Simulation summary

Al3InP4 [P-43m, cubic], +0.5% biaxial strain in the (001) plane by GLLB-SC → hole mass (harmonic mean over directions) 0.389 m_e
O5RuW [Amm2, orthorhombic] by PBE+rVV10L → density of states within about 0.2 eV of the Fermi level 0.247 states/eV per atom
AlGaN2 [P4/mmm, tetragonal] by SevenNet-l3i5 (machine-learned potential) → volume 9 Å³ per atom
Ga2N3Sc [P63mc, hexagonal], +2.4% uniaxial strain along [11-20] by hybrid DFT (HSE06) → calculated band gap 3.1 eV